DFT results

Crystal & Symmetry & Case & Theory & Remark & Harmonic mean of the directional hole effective masses [m_e] \\
\hline
orthorhombic MoS₈W₃ & No. 44 & at a pressure of 4 GPa & rev-vdW-DF2 & - & 0.597 \\
CuS2O7 & P-1 & - & r²SCAN & doubtful & 4.282 \\
orthorhombic chlorine azide & No. 36 & at a pressure of 4 GPa & r2SCAN+D3(BJ) & - & 5.404 \\
monoclinic gallium antimonate & No. 12 & - & PBEsol & doubtful & 5.371 \\